{"compound": "Ru(PF3)4 on CsCl-structured RuSi(110), mixed Ru/Si termination", "method": "rev-vdW-DF2", "shortest Ru–Si bond length between adsorbate and surface [Å]": 2.52, "shortest ruthenium-ruthenium bond from adsorbate to surface [Å]": 2.96, "shortest P–Ru bond length between adsorbate and surface [Å]": 2.52, "maximum Ru-P bond length within the adsorbate [Å]": 2.42, "maximum F-P bond length within the adsorbate [Å]": 1.64}